First-principles data

Ta₄Mo₂Zn₃Ga [Amm2] | PET-OMAD-S (machine-learned potential) (remark: doubtful: the cell and its end members may not have kept one structure) | excess enthalpy over a mechanical mixture of P4/mbm Ta₂MoGa₂ and P4/mbm Ta₂MoZn₂ -10.47 meV atom⁻¹